Computed values

When a Ga_{Al}-v_{Al} pair in wurtzite AlN (space group P63mc) (charge 0, spin 3/2, about Cs symmetry, nucleus: N with 3 Al at 1.86 to 1.88 Å, with the most spin, mean of 2 alike) is calculated with DD-PBE0 on HSE06 geometries, the isotropic ¹⁴N hyperfine coupling a is 10.3 MHz, the axial ¹⁴N hyperfine coupling b (A∥ = a + 2b) is 10.8 MHz, the quadrupole coupling eQVzz/h of ¹⁴N is 4.69 MHz and the net spin on the atom (in its Voronoi cell) is 0.704 electrons.